Calculated properties

crystal & symmetry & case & experiment & theory & result \\
\hline
CuS$_2$Ta & R3m & - & - & DFT (r2SCAN) & ρ$_{calc}$ 7.87 g/cc; cohesive energy (E$_{coh}$) 5.27 eV atom⁻¹ \\
Pb2TiO4 & P42/mbc & - & - & r2SCAN+U & calculated bandgap energy 2.14 eV \\
YAg3OIBr3 & P4/nmm & - & - & DFT (r2SCAN) & ρ$_{calc}$ 6.05 g/cc; E$_{hull}$ (compound itself excluded from the hull) 42 meV/atom; cohesive energy (E$_{coh}$) 3.62 eV atom⁻¹ \\
AgAsS & Pnma & - & - & DFT (r2SCAN) & total magnetic moment per atom 0.00 μ_B/atom \\
beta-B2O3 & Cmc21 & - & B2O3 (amorphous): optical gap = 7.2 eV & r2SCAN+rVV10 & calculated bandgap energy 9.38 eV \\
BeTe & F$\bar{4}$3m & - & - & perturbation theory (r2SCAN) & clamped-ion permittivity ε$_∞$ used for AMSET transport calculations 6.9 \\
MoO$_{12}$OsRe$_2$ & P4/mmm & - & - & DFT (r2SCAN) & mean atomic volume 13.2 Å3/atom \\
CaLaAg2O4 & P4/mmm & - & - & DFT-PBEsol & ρ$_{calc}$ 6.76 g/cc; E$_{hull}$ (compound itself excluded from the hull) 207 meV/atom; DOS(E$_F$) 0.12 per eV per atom \\
Au2HgZn2 & I4/mmm & - & - & r2SCAN+rVV10 & mean atomic volume 16.9 Å3/atom \\
PbS$_2$ (11$\bar{2}$1) & P$\bar{3}$m1 & - & - & r2SCAN+rVV10 & surface energy 0.31 J m-2 \\
BiIn (10$\bar{1}$0) & P$\bar{6}$m2 & - & - & DFT-PBEsol & surface energy 0.39 J m-2 \\
AsSbZn$_2$ & Pca2$_1$ & temperature: 600, bands: hse06, carriers: holes, doping: 19 & - & perturbation theory (r2SCAN) & clamped-ion permittivity ε$_∞$ used for AMSET transport calculations 19.9 \\
Nb$_2$Re$_3$Ta$_2$ & I4/mmm & - & - & DFT-PBEsol & ρ$_{calc}$ 16.23 g/cc; E$_{hull}$ (compound itself excluded from the hull) 21 meV/atom; DOS(E$_F$) 0.29 per eV per atom \\
Sr2Te7O16 & C2 & (001) surface & - & DFT (r2SCAN) & surface energy 0.47 J m-2 \\
Cu$_5$LiSe$_8$Ta$_2$ & P$\bar{4}$2m & temperature: 300 & - & Boltzmann equation in PET-MAD, on a structure that the potential relaxed and DFT didn't & average lattice thermal conductivity at room temperature from the Boltzmann transport equation with a machine-learned potential 3.78 W/mK; largest principal value of the lattice thermal conductivity tensor at room temperature (machine learning interatomic potential, phonon BTE) 4.90 W/mK; κ$_L$ along the lowest-κ direction at room temperature (MLIP, BTE) 1.52 W/mK; max/min LTC anisotropy at room temperature (MLIP-BTE) 3.22; average isotopically pure lattice thermal conductivity at room temperature (BTE, machine-learning potential) 3.81 W/mK; mean relative phonon linewidth at room temperature (BTE, machine-learning potential) 2.37 % \\
La$_2$O$_{12}$W$_3$ & Pbcn & - & - & r2SCAN0, of the electrons alone, at long wavelengths & n 1.559; birefringence Δn 0.016 \\